FeMoO4F (C2/c) was studied in r2SCAN+U, where its elastic constant (C11) equals 165 GPa, its elastic constant (C12) equals 25.7 GPa, its elastic constant (C13) equals 54.7 GPa, its elastic constant (C22) equals 28.9 GPa, its elastic constant (C23) equals 9.2 GPa and its elastic constant (C33) equals 116 GPa.

PtAu4 (I4/m) was studied in DFT (r2SCAN), where its elastic constant (C11) equals 206 GPa, its elastic constant (C12) equals 157 GPa, its elastic constant (C13) equals 164 GPa, its elastic constant (C33) equals 198 GPa, its elastic constant (C44) equals 34.1 GPa and its elastic constant (C66) equals 30.1 GPa.

Within DFT (r2SCAN), MgAuF6 (R-3) is found to have an elastic constant (C11) of 58.1 GPa, an elastic constant (C12) of 4.6 GPa, an elastic constant (C13) of 31.9 GPa, an elastic constant (C33) of 80.1 GPa, an elastic constant (C44) of 43.5 GPa and an elastic constant (C14) of -19.8 GPa.

Pd2Cu5Ag (I4/mmm) was studied in DFT (r2SCAN), where its elastic constant (C11) equals 237 GPa, its elastic constant (C12) equals 97.3 GPa, its elastic constant (C13) equals 145 GPa, its elastic constant (C33) equals 178 GPa, its elastic constant (C44) equals 78.7 GPa and its elastic constant (C66) equals 38.9 GPa.

Zr9W4B (P63/mmc) was studied in DFT (r2SCAN), where its elastic constant (C11) equals 207 GPa, its elastic constant (C12) equals 112 GPa, its elastic constant (C13) equals 102 GPa, its elastic constant (C33) equals 240 GPa and its elastic constant (C44) equals 58.2 GPa.

Within DFT (r2SCAN), CoTa2Si2 (C2/m) is found to have an elastic constant (C44) of 156 GPa, an elastic constant (C55) of 129 GPa, an elastic constant (C66) of 148 GPa, an elastic constant (C15) of 12.4 GPa, an elastic constant (C25) of -1.5 GPa and an elastic constant (C35) of 5.5 GPa.

La4NbN5 (I4) was studied in DFT (r2SCAN), where its elastic constant (C11) equals 239 GPa, its elastic constant (C12) equals 85.4 GPa, its elastic constant (C13) equals 73.4 GPa, its elastic constant (C33) equals 169 GPa, its elastic constant (C44) equals 62.5 GPa and its elastic constant (C66) equals 86.4 GPa.

ZnCaF4 (I41/amd) was studied in DFT (r2SCAN), where its elastic constant (C11) equals 126 GPa, its elastic constant (C12) equals 28.2 GPa, its elastic constant (C13) equals 52.4 GPa, its elastic constant (C33) equals 152 GPa, its elastic constant (C44) equals 19.0 GPa and its elastic constant (C66) equals 1.0 GPa.

Within DFT (r2SCAN), Ba2AgAu3Ge4 (P-4m2) is found to have an elastic constant (C11) of 114 GPa, an elastic constant (C12) of 42.2 GPa, an elastic constant (C13) of 58.5 GPa, an elastic constant (C33) of 107 GPa, an elastic constant (C44) of 39.5 GPa and an elastic constant (C66) of 26.6 GPa.

HfPt2Si (Cmcm) was studied in DFT (r2SCAN), where its elastic constant (C44) equals 75.6 GPa, its elastic constant (C55) equals 101 GPa and its elastic constant (C66) equals 69.4 GPa.

PaCs3Se8 (I-42m) was studied in r2SCAN+rVV10, where its elastic constant (C11) equals 35.5 GPa, its elastic constant (C12) equals 19.9 GPa, its elastic constant (C13) equals 6.2 GPa, its elastic constant (C33) equals 35.1 GPa, its elastic constant (C44) equals 5.8 GPa and its elastic constant (C66) equals 13.0 GPa.

Within DFT (r2SCAN), Ti3Ta2Nb7 (Immm) is found to have an elastic constant (C44) of 43.0 GPa, an elastic constant (C55) of 18.6 GPa and an elastic constant (C66) of 46.9 GPa.

C10H14Cl2MnN2O2 (P-1) was studied in r2SCAN+rVV10, where its elastic constant (C45) equals 0.9 GPa, its elastic constant (C46) equals -1.0 GPa and its elastic constant (C56) equals 0.7 GPa.

Within r2SCAN+rVV10, C22H22CoN4O6 (P-1) is found to have an elastic constant (C24) of 4.3 GPa, an elastic constant (C25) of -0.2 GPa, an elastic constant (C26) of -4.6 GPa, an elastic constant (C34) of -0.8 GPa, an elastic constant (C35) of 14.0 GPa and an elastic constant (C36) of -4.2 GPa.

LaNi4ZnGa2 (R-3m) was studied in DFT (r2SCAN), where its elastic constant (C11) equals 183 GPa, its elastic constant (C12) equals 133 GPa, its elastic constant (C13) equals 63.7 GPa, its elastic constant (C33) equals 185 GPa, its elastic constant (C44) equals 31.2 GPa and its elastic constant (C14) equals -10.1 GPa.

C7H12Li2O11S (P-1) was studied in r2SCAN+rVV10, where its elastic constant (C44) equals 13.9 GPa, its elastic constant (C55) equals 8.1 GPa, its elastic constant (C66) equals 19.1 GPa, its elastic constant (C14) equals -1.2 GPa, its elastic constant (C15) equals -1.6 GPa and its elastic constant (C16) equals 0.7 GPa.